Calculated properties

α-quartz SiO2 in No. 154, complex formed by carbon replacing oxygen and gallium replacing silicon (CO–GaSi), charge -1, spin 1, about C1 symmetry, nucleus: O with 2 Si at 1.60 to 1.63 Å, 2.79 Å from the atom with the most spin by DD-PBE0 on HSE06 geometries → isotropic ¹⁷O hyperfine constant A_iso -6.68 MHz, oxygen-17 anisotropic hyperfine constant b, defined by A∥ = a + 2b -1.68 MHz, eQV_zz/h at the ¹⁷O nucleus -4.96 MHz, Voronoi atomic spin population ρ 0.024 electrons
wurtzite ZnO, complex formed by an oxygen-site vacancy and a zinc-site vacancy (VO–VZn), charge +2, spin 1, about Cs symmetry, nucleus: O with 3 Zn at 1.90 to 1.91 Å, 3.38 Å from the atom with the most spin by DD-PBE0 on HSE06 geometries → isotropic ¹⁷O hyperfine constant A_iso -7.06 MHz, oxygen-17 anisotropic hyperfine constant b, defined by A∥ = a + 2b -5.60 MHz, eQV_zz/h at the ¹⁷O nucleus 1.81 MHz, Voronoi atomic spin population ρ 0.076 electrons
α-Al2O3 in No. 167, phosphorus replacing aluminum (PAl), charge -3, spin 1/2, about C1 symmetry, nucleus: O with 4 Al at 1.79 to 2.02 Å, 2.78 Å from the atom with the most spin by PBEsol on HSE06 geometries (remark: this charge is never the stable one) → isotropic ¹⁷O hyperfine constant A_iso -25.9 MHz, oxygen-17 anisotropic hyperfine constant b, defined by A∥ = a + 2b -4.92 MHz, eQV_zz/h at the ¹⁷O nucleus 2.51 MHz, Voronoi atomic spin population ρ 0.036 electrons
monoclinic HfO2 in P21/c, F on O's site next to a vacancy of O, charge -2, spin 1/2, on the O site with 4 Hf at a mean 2.20 Å and the O site with 3 Hf at a mean 2.08 Å, about C1 symmetry, nucleus: O with 3 Hf at 2.02 to 2.11 Å, 3.63 Å from the atom with the most spin by PBEsol on HSE06 geometries → isotropic ¹⁷O hyperfine constant A_iso -4.58 MHz, oxygen-17 anisotropic hyperfine constant b, defined by A∥ = a + 2b -1.34 MHz, eQV_zz/h at the ¹⁷O nucleus 0.74 MHz, Voronoi atomic spin population ρ 0.035 electrons